Simulation summary

| crystal | space group | functional | remark | result | experimental value |
|---|---|---|---|---|---|
| CdMgSi2P4 | I-4 | an optimally tuned hybrid (PBE-based) | - | tuned share of exact exchange at short range 24.3 %; spread of the Wannier function that it's tuned on 2.95 Å² | - |
| CaO | F-43m | HSE | - | theoretical least direct gap 5.35 eV; density 2.63 g/cm³; energy above competing phases 213 meV/atom | CaO (halite, Fm-3m): density = 3.35 g/cm³ (calculated from molar volume); CaO (phase not stated): smallest direct gap = 6.93 eV (85 K, from exciton states) |
| V2Lu2O7 (20-1) | C2/m | r²SCAN | may be polar | surface energy 0.94 J/m² | - |
| Au3Cs3As2 | R-3m | PBEsol, with HSE06's band energies | - | acoustic phonons' share of the holes' resistance, to the nearest 5% 5 %; momentum relaxation time of holes 3 fs; hole mobility along c, where the crystal is tetragonal, trigonal or hexagonal 7 cm²/(V s); hole mobility from full matrix elements, along the best axis 7 cm²/(V s); size of the Seebeck coefficient with 10¹⁸ holes per cm³, by that model 560 μV/K; holes' density-of-states mass on HSE06's bands 2.62 mₑ | - |
| Ag2GeSeS2 (010) | Cc | r²SCAN | - | surface energy 0.26 J/m² | - |
| Ag2InGaS4 | I-4 | derived from AMSET without the carriers' screening of phonons (r2SCAN's bands fitted to HSE06's, with spin-orbit coupling), and from the phonons' Boltzmann equation (r2SCAN) | - | peak figure of merit with electrons at 600 K for the lattice scaled from 300 K 0.489 | - |
| In2Ba2O5 | Ima2 | G₀W₀@r2SCAN | - | complexity factor of the electrons by G0W0 1; electron mass by G0W0, in the lightest direction 0.25 mₑ; electron mass by G0W0, in the heaviest direction 0.28 mₑ; assured complexity factor of the electrons by G0W0 1; assured density-of-states mass of the electrons by G0W0 0.26 mₑ | - |
| Ga7Fe5Nd | Imm2 | r2SCAN+DMFT at 600 K with a fixed double counting | - | resistivity's change with a tenth of the assumed scattering rate 6 %; paramagnet's power factor at 600 K by DMFT 0.4 μW/(cm K²); paramagnet's electronic thermal conductivity at 600 K by DMFT 9.4 W/(m K) | - |
| NbNaS2 | P6_3/mmc | HSE | - | theoretical band gap 1.14 eV | - |
| PtTeO4 | P42/m | HSE | - | theoretical band gap 2.35 eV | - |
| GaMg2AgSe4 | I-42m | r2SCAN with the gap of HSE06, with independent particles | - | film's extinction coefficient k at 532 nm 0.00; film's refractive index n at 532 nm 2.55 | - |
| PbTlLiO4 | Imma | HSE | - | energy of formation -0.96 eV per atom | - |
| Y2ZnO2 | I4/mmm | linear response in r2SCAN | - | electron-phonon coupling λ 0.31 | - |
| TlCu2La2 | Cmmm | Meep, on r2SCAN | - | wire-grid extinction ratio at 248 nm 20.1 dB; wire-grid transmittance at 248 nm 44 % | - |
| Ca3Ge9B36C | R3m | r²SCAN | - | static permittivity 10.9 | - |
| Bi2O5B | Cmc2_1 | r²SCAN | - | bulk modulus 84 GPa | - |